Simulation summary

| crystal | space group | case | theory | remark | result |
|---|---|---|---|---|---|
| gaseous SiMe3Br | - | name: bromotrimethylsilane | ωB97M-V//ωB97X-D3(BJ) | not checked against measurements; the ion is at best metastable | AEA (anion consists of loosely bound fragments) -0.68 eV; VDE (fragmented anion, loosely held together) 3.34 eV |
| random hcp Ru0.667W0.333 alloy | - | - | r2SCAN meta-GGA | - | mean Bader charge per Ru atom -0.30 e; mean Bader charge per W atom 0.60 e |
| cubic yttrium oxide | Ia-3, #206 | nitrogen replacing oxygen (N_O), charge 0, spin 1/2, about C1 symmetry, nucleus: Y with 5 O at 2.22 to 2.33 Å and 1 N at 2.42 Å, 2.42 Å from the atom with the most spin | r2SCAN on HSE06 geometries | - | ∫(ρ↑ − ρ↓) dV over the atom's Voronoi cell 0.035 electrons |
| baddeleyite-type hafnium oxide | - | hydrogen–hydrogen defect pair (H_i–H_i), net spin 1 μB at charge -1 and 0 μB at charge -2, in a metastable form at charge -2 | HISS | one charge is never the lowest (negative U); the pair isn't bound at some charges; the host also self-traps holes; such values missed their lab check | Eem^vert (h⁺ capture, initial q = -2) 1.63 eV |
| GaF3(01-12) surface at its five-coordinated site | - | reaction Ga* + 3 F* + 2 Hacac(g) → Ga vacancy + GaF(acac)2(g) + 2 HF(g) at a top Ga atom (originally bonded to 5 F), 2.01 nm² cell | rev-vdW-DF2//r2SCAN+rVV10 | r2SCAN+rVV10 missed its lab check on which materials etch | overall reaction energy, normalised to the number of atoms removed 2.89 eV |
| amorphous oxide with a metal composition of In:Ga:Zn = 1:3:6 | - | O atom (neighbours Ga at 1.87 Å (which has 4 O), Zn at 2.07 Å (4 O), Zn at 2.07 Å (4 O), In at 2.24 Å (5 O)), defect-free, quenched sample 3, 1 eV broadening, energy scale calibrated to ZnO's measured peak | r2SCAN with a full core hole | such values missed their lab check; a learned potential made the glass | O K-edge absorption threshold (taken at a cross-section of 0.25 Mb) 532.21 eV; center of gravity of the O K-edge absorption from 528 to 548 eV 538.70 eV; O K-edge XAS peak position (1st of 3 peaks) 534.6 eV; O K-edge XAS peak position (peak 2 of 3) 537.9 eV; oxygen K-edge NEXAFS peak position (3rd peak out of 3) 544.1 eV |
| polar orthorhombic ZrO2 (space group 29) with cation-site Sc at 6.25% and compensating O vacancies on 1.56% of the O sublattice | - | (111) film at -3% biaxial strain, one quasi-random Zr30Sc2O63 cell, uniform polarization reversal with the polar and spacer layers swapping roles | HSE06 on r2SCAN+rVV10 geometries | - | theoretical E_gap (at the transition state) 5.14 eV |
| lone Mo adatom on an Zn-doped Mo(110) surface (1/4 of top-layer sites substituted) | - | - | RPBE | the same calculation in r2SCAN+rVV10 missed its lab check on metal adatoms; the added element's arrangement is assumed | Ead, free-atom reference (negative for exothermic adsorption) -4.588 eV |
| amorphous oxide with a metal composition of In:Ga:Zn = 2:1:1 | - | O atom (bonded to 2 In, 1 Ga and 1 Zn; 3.89 Å from the defect) at an O vacancy holding two H (charge +2; as one H on metal and a hydroxyl; the missing O was bonded to 1 In, 1 Ga and 2 Zn; nearest metals In at 1.8 Å, Zn at 2.0 Å, Zn at 2.2 Å, Ga at 2.4 Å and Zn at 3.6 Å) | r2SCAN meta-GGA | such values missed their lab check; a learned potential made the glass | electric quadrupole coupling constant C_Q of the O-17 nucleus 0.63 MHz; EFG tensor asymmetry 0.12 |
| LaCuSb2 | P4/nmm | r2SCAN structure | HSE06 + Boltzmann transport with a constant mean free path | the same calculation in r2SCAN missed its lab check; without dispersion, so weakly bound layers or chains may lie too far apart; the mean Hall coefficient's sign depends on the scattering that is assumed; so anisotropic that a polycrystal's value can lie far from the mean | ordinary Hall effect (OHE) coefficient in a weak a-axis magnetic field at 295 K (negative for electrons) 10.0 ×10⁻¹⁰ m³/C; weak-field ordinary Hall constant at 295 K for a c-axis field (positive if hole-like) 6.57 ×10⁻¹⁰ m³/C; ordinary ⟨RH⟩ (295 K, B → 0, orientation average) 8.88 ×10⁻¹⁰ m³/C |
| reaction Ir(CH2CHCHCH2)(Cp)* + O* → Ir(Cp)* + CH2CHCHCH2O* on Ir(211) | - | - | harmonic transition-state theory on optB88-vdW//rev-vdW-DF2 | the same calculation in rev-vdW-DF2 missed its lab check on barriers; the barrier may be far too high, as the path may not begin at the reactant's lowest pose; only an estimate, as no saddle converged | log10 of the forward rate coefficient in s⁻¹ per surface site at 200 °C, for unit coverages of the reactants -7.6; log10 of the forward rate coefficient in s⁻¹ per surface site at 300 °C, for unit coverages of the reactants -3.6; log10 of the forward rate coefficient in s⁻¹ per surface site at 400 °C, for unit coverages of the reactants -0.9; log10 of the reverse rate coefficient in s⁻¹ per surface site at 300 °C, for unit coverages of the reacting species -12.9 |
| CH3N* dissociation to CH2N* + H* on the HfN(100) surface exposing both Hf and N | - | - | RPBE//rev-vdW-DF2 | not checked against measurements; the program warned about an electronic state | ΔE of reaction with adsorbates at infinite separation 0.16 eV |
| gaseous BCl2(NHMe) | - | name: dichloro(methylamino)borane | binary-encounter-Bethe (BEB) theory on Hartree-Fock orbitals with an ωB97M-V threshold | not checked against measurements | total cross section for ionization by electron impact at 12 eV 0.218 Å²; total cross section for ionization by electron impact at 15 eV 1.31 Å²; total cross section for ionization by electron impact at 20 eV 4.08 Å²; total cross section for ionization by electron impact at 30 eV 8.21 Å²; total cross section for ionization by electron impact at 50 eV 11.7 Å²; total cross section for ionization by electron impact at 70 eV 12.5 Å² |
| Dy2O3 | Ia-3 | interstitial N | HSE06 hybrid DFT | a lower state may be missing; this method missed its lab check on levels | zero-phonon line for hole capture in charge state -1 2.95 eV; relaxation energy for hole capture in charge state -1 1.42 eV; mean phonon energy of the q → q + 1 hole-capture transition with q = -1 76 meV; S (Huang–Rhys, lower bound) for h⁺ capture at q = -1 18.6; classical NMP hole-capture barrier (initial charge state -1) 0.41 eV; PL peak position for radiative hole capture by the -1 charge state 1.53 eV |
| amorphous oxide with a metal composition of In:Ga:Zn = 2:2:1 | - | O atom (bonded to 2 In and 1 Ga; to 3 In and 1 Ga without the defect; 3.77 Å from the defect) at interstitial H (charge -1; as a hydroxyl; nearest metals Ga at 2.4 Å, In at 2.4 Å, Zn at 2.5 Å, Zn at 2.7 Å and In at 3.1 Å) | HSE06 on r2SCAN geometries | such values missed their lab check; a learned potential made the glass; metals trap two of the electrons, and in HSE06 such forms are almost never as stable as charge +1; includes a lasting rearrangement of the glass | electric quadrupole coupling constant C_Q of the O-17 nucleus 5.24 MHz |
| bare Ru(0001) against SiOCH (modelled by methylated amorphous SiO2 with 2.8 Si-CH3 and 1.4 OH per nm²) | - | initial uptake of bis(ethylcyclopentadienyl)ruthenium after the inhibitor 3-hexyne (100 Pa; a layer with a one-molecule gap in each cell wherever it stays), precursor at 10 Pa | transition-state theory on r2SCAN+rVV10 (no better than guessing on published processes) | this method missed its lab check on sticking probabilities; first steps on ideal surfaces, not a film's selectivity; one patch of a glass that a learned potential made; the limits are for a further step that takes 1 s or no time; the slab may have a lower form; this approach missed its lab check on selectivity; uptake on Ru(0001) is rough; uptake on SiOCH may be too high | lower estimate of log10 of the relative uptake rate, Ru(0001) vs. SiOCH, at T = 150 °C 14.5; upper bound for the uptake rate on Ru(0001) relative to that on SiOCH, as log10, at 150 °C 18.5 |
| gaseous Ta(SH)5⁺ | - | doublet, cation of: pentakis(sulfanyl)tantalum | ωB97X-D3(BJ) | - | shortest Ta–S bond length (central atom to ligand) 2.307 Å; maximum Ta–S distance (central atom to ligand) 2.503 Å; smallest sulfur–tantalum–sulfur angle 64 °; widest angle at tantalum between two Ta–S bonds 144 ° |
| H at the Ru(0001)/TiN(001) coincidence interface | - | one solute atom per 1.01 nm², matched at 16:11 surface cells, rotated by 4.3°, TiN strained by 3.1% and -0.2% | RPBE | the same calculation in r2SCAN missed its lab check; an idealized interface, with no sites tried inside the TiN | Rice-Wang strengthening energy per solute atom (positive = strengthening, negative = embrittling), solute remaining on the TiN surface 0.16 eV |
| gas-phase reaction e + MnO → O⁺ + Mn + 2e | - | - | PBE0-D3(BJ)//ωB97X-D3(BJ) | not checked against measurements | thermodynamic threshold (T = 0 K) 17.80 eV |
| CH3C(C)O* ⟶ CH3CC* + O* at the Si-terminated (011) facet of RhSi (MnP structure type, lattice constants b < a < c) | - | - | r2SCAN+rVV10//rev-vdW-DF2 | the same calculation in rev-vdW-DF2 missed its lab check | intrinsic activation energy of the surface step, from the adsorbed reactant 1.67 eV |
| amorphous oxide with a metal composition of In:Ga:Zn = 1:4:1 | - | Ga atom (bonded to 4 O; 3.97 Å from the defect) at interstitial H (charge +1; as a hydroxyl; nearest metals Ga at 2.5 Å, Ga at 2.5 Å, Ga at 2.7 Å, Ga at 2.7 Å and Ga at 2.8 Å) | LAK on r2SCAN geometries | such values missed their lab check; a learned potential made the glass | nuclear quadrupole coupling constant C_Q of ⁷¹Ga 14.7 MHz |
| Si(100)-(2×1):H,OH with one of each on every dimer and all OH along the same edge of the row | - | O atom (in MoO2; bonded to Mo; one of 2 alike) of the adsorbed product of the step O-H* + O-MoO2Cl* → (O)2MoO2* + HCl (earlier: MoO2Cl2 binds at O-H and loses Cl as HCl), coverage 0.85 per nm² | r2SCAN on r2SCAN+rVV10 geometries | the product may have lower forms | atoms-in-molecules (AIM) charge on O in the ground state -0.80 e |
| gas-phase negative ion formation via e⁻ + HfH3Cl → HfH3⁻ + Cl | - | - | r2SCAN-D4//ωB97X-D3(BJ) | not checked against measurements; a ground state's spin is unsure | thermodynamic threshold (T = 0 K) 5.00 eV |
| the transition state of the gas-phase abstraction RuF5 + H → RuF4 + HF | - | quintet path | ωB97X-D3(BJ) | - | length of the breaking Ru–F bond 1.88 Å; Ru-F Mayer bond order (breaking bond) 0.75; r_H–F (forming bond) 1.86 Å; MBO of the forming H–F bond 0.12 |
| hydroxylated wurtzite ZnO(0001) (5.6 bridging OH/nm²) | - | MoO2Cl2 adsorbed, 1.08 nm² cell | r2SCAN+rVV10 | includes a rearrangement of the surface; the polar slab has an unscreened field | adsorption-induced change in cell dipole moment, positive with the positive end outward -1.20 e Å; ΔE_ZPE of adsorption 0.09 eV; harmonic adsorption entropy at 250 °C and 1 bar -196 J/(mol K) |
| tetragonal (P42/nmc) Hf0.5Zr0.5O2 with Sc on 18.8% of the cation sites and compensating vacancies on 4.69% of the O sites | - | stress-free, one quasi-random Hf13Zr13Sc6O61 cell | HSE06 on r2SCAN+rVV10 geometries | not checked against measurements; the polar phase is strongly distorted; a more distorted form of the stress-free polar phase is lower; the tetragonal cell is distorted, and is tetragonal only on average; nearer to cubic than to tetragonal | ΔE_HOMO relative to the polar Pca2_1 phase, aligned at the anions -0.12 eV; anion-aligned conduction band edge, with the polar Pca21 phase's conduction band edge as zero 0.14 eV |
| gas-phase dissociative electron attachment e⁻ + InCl2(OSiMe3) → InCl(OSiMe3)⁻ + Cl | - | - | r2SCAN-D4//ωB97X-D3(BJ) | not checked against measurements | thermodynamic threshold (T = 0 K) 0.57 eV |
| clean CaO(100) | - | reaction Ca* + B(CH3)3(g) → [1 B in Ca's place, with 1 CH3 adsorbed]* + Ca(CH3)2(g) at a top Ca atom (originally bonded to 5 O), 1.37 nm² cell | r2SCAN+rVV10 | not checked against measurements | energy change of the conversion reaction 4.68 eV |
| α-quartz silica | - | vacancy–fluorine defect pair (V_O–F_O), in its lowest form at each charge | r2SCAN meta-GGA | not checked against measurements | lowest of the three principal elastic dipole components, charge -1, Fermi level pinned to the VBM (positive = lattice dilation) -10.1 eV; middle of the three eigenvalues of the elastic dipole P, charge state q = -1, Fermi level pinned at the VBM, P > 0 for expansion -2.1 eV; elastic dipole tensor, max. principal value (q = -1, EF at VBM, > 0 for expansion) 4.5 eV |
| Ru(0001)-(2×2) with 0.25 ML of O in hcp sites | - | surface Ru atom (bonded to O and 9 Ru, and to C and S of the adsorbate; 1.1 Å below the adsorbate-free surface's top heavy atom) beside intact adsorbed COS, coverage 0.99 per nm² | RPBE ΔSCF on r2SCAN+rVV10 geometries | its lab check passed, but had no case like this; partly dissociated, with a bond stretched by over 18%; at best metastable, as a reacted form is lower | EB(Ru 3d5/2) (EF = 0, calibrated to one experimental line) 280.20 eV; ruthenium 3d5/2 core-electron binding energy shift (ΔCEBE) from the same level in the substrate 0.20 eV |
| RhH(PF3) adsorbed on the Al/Rh-terminated RhAl(110) surface | - | - | rev-vdW-DF2 | this method missed its lab check | formation energy w.r.t. Rh(s) + HF(g) + PH3(g) + H2(g) -2.90 eV |
| hydrogenated amorphous silicon carbide (SiC:H) with 42% H (modelled as Si40C44H60) | - | reaction Si-CH3 + H2 → Si-H + CH4 of one molecule with one Si-CH3 bond, at one 1.86 Å bond picked as typical, with the attacked Si bonded to 4 C, and the leaving C to 3 H and 1 Si at angles of 107°, 113° and 114° to the bond | r2SCAN on r2SCAN+rVV10 geometries | not checked against measurements; the glass is a bond-switching model | insertion energy of the intact molecule from the gas phase to a site beside the bond in the empty glass 0.06 eV |